## Nb₂Ru₃In (P4/mmm, no. 123)
r²SCAN results
volume: 16.0 Å³/atom

## Cs₄LiPu₃O₁₂ (Fmm2, no. 42)
r²SCAN shifted to the HSE06 gap results
computed onset above band gap: 0.02 eV
onset of direct absorption at 10 per μm: 2.51 eV
direct absorption at 589 nm: 0.00 per μm
efficiency of an ideal solar cell 0.5 μm thick by direct absorption: 15.0 %

## Be₃(AsO₄)₂·2H₂O (C2/c, no. 15)
HSE results
computed band gap: 6.45 eV

## C₁₃H₁₅NOS₂ (P2₁, no. 4)
r²SCAN+rVV10 results
electron density of states mass: 18 m_e
effective density of conduction states at 300 K: 2e+21 per cm³
distance to the next conduction band: 0.00 eV
hole density of states mass: 17 m_e
effective density of valence states at 300 K: 1.8e+21 per cm³
distance to the next valence band: 0.00 eV

## Ca₂Cu₃AgSn₄ (P-4m2, no. 115), tin-119 Mössbauer spectra
r²SCAN results
mean isomer shift against CaSnO3 or SnO2: 1.93 mm/s

## FeRh₄Pt (P4/mmm, no. 123)
r²SCAN results
resistivity times mean free path along worst axis: 12.7 ×10⁻¹⁶ Ω m²

## TiGeSe₆ (C2/m, no. 12)
r²SCAN+rVV10 results
hole mass (along b): 0.54 m_e
hole mass (along c): 0.63 m_e
hole mass (normal to the bc plane): 2.5 m_e

## K₂CdZr(C₂O₄)₄·8H₂O (I-4, no. 82)
r²SCAN+rVV10 results
energy of formation: -1.39 eV/atom

## CuTi₂Te₄ (Fd-3m, no. 227)
HSE results
sizes of the largest moments within atomic spheres (Ti): 0.73 μB

## Ca₃PdPt₈ (R-3m, no. 166)
r²SCAN results
states at the Fermi level: 0.61 per eV per atom

## CaMnTe₂ (P-3m1, no. 164)
r²SCAN+rVV10 results
electrons per atom (filled shells, Mn 3d): 5.4
band centre from the valence band top (filled shells, Mn 3d): -3.27 eV
electrons per atom (filled shells, Te 5s): 1.9
band centre from the valence band top (filled shells, Te 5s): -10.72 eV
electrons per atom (filled shells, Te 5p): 5.2
band centre from the valence band top (filled shells, Te 5p): -2.30 eV

## La₂Pt₄AuSn₃ (P-4m2, no. 115)
r²SCAN results
mean Bader charge (La): 1.70 e
mean Bader charge (Pt): -1.14 e
mean Bader charge (Au): -0.48 e
mean Bader charge (Sn): 0.54 e